We ran r²SCAN+rVV10 on C5H6CdCl3N3O2 in C2/c and found that its electron effective mass along the b axis is 4.2 m0 and its electron effective mass along [001] is 7.5 m0. We ran r2SCAN on VCoKSe3 in P2_1/m and found that its electron effective mass along the b axis is 7.3 m0 and its electron effective mass along [001] is 17 m0. When V2OF5 in P1 is calculated with r²SCAN+U, the electron mass 10° off the a-axis is 23 m0. We ran r²SCAN+rVV10 on La2LiRbSe4 in Cmcm and found that its conduction-band effective mass along a is 0.39 m0, its electron effective mass along the b axis is 0.85 m0 and its electron effective mass along [001] is 2.3 m0. We ran r²SCAN+rVV10 on CdRb2GeBr6 in R-3 and found that its electron mass m* in the basal (ab) plane is 0.31 m0 and its electron effective mass along [001] is 0.32 m0. When TaNbO5 in Cc is calculated with r2SCAN, the me* (2° from a*) is 0.49 m0, the electron effective mass along the b axis is 1.7 m0 and the electron effective mass at 2° from the c axis is 4.2 m0. When AlAg2NaF6 in R-3 is calculated with r2SCAN, the electron mass m* in the basal (ab) plane is 0.51 m0 and the electron effective mass along [001] is 0.56 m0. We ran r2SCAN on PbTiO3 in R-3c and found that its electron mass m* in the basal (ab) plane is 0.77 m0 and its electron effective mass along [001] is 0.76 m0. We ran r²SCAN+rVV10 on C4H14N2O16Se6Zn2 in P-1 and found that its effective electron mass along a direction 9° from [010] is 0.86 m0, its me* (15° from a*) is 5.4 m0 and its effective electron mass at 5° to the ab-plane normal is 27 m0. When CaAgRhF6 in P42nm is calculated with r2SCAN, the electron mass m* in the basal (ab) plane is 5.1 m0 and the electron effective mass along [001] is 30 m0. We ran r2SCAN on LiLuC2O6 in R-3 and found that its electron mass m* in the basal (ab) plane is 1.0 m0 and its electron effective mass along [001] is 1.4 m0. We ran r2SCAN on ordered Mg0.75Zn0.25O in Pmmm and found that its electron effective mass along [001] is 0.34 m0, its conduction-band effective mass along a is 0.35 m0 and its electron effective mass along the b axis is 0.35 m0. When VHP2O7 in P2_1 is calculated with r²SCAN+U, the electron effective mass along the b axis is 14 m0 and the effective electron mass at 17° to the ab-plane normal is 34 m0. When Bi2PdBa3 in Pnma is calculated with r²SCAN+rVV10, the electron effective mass along [001] is 0.43 m0, the electron effective mass along the b axis is 0.47 m0 and the conduction-band effective mass along a is 0.77 m0. We ran r2SCAN on Cu2MnSnSe2S2 in C2 and found that its electron mass 20° off the a-axis is 0.14 m0, its electron effective mass along the b axis is 0.19 m0 and its effective electron mass at 20° to the ab-plane normal is 0.21 m0. We ran r²SCAN+U on Ti3LiCs2F12 in R-3m and found that its electron mass m* in the basal (ab) plane is 18 m0.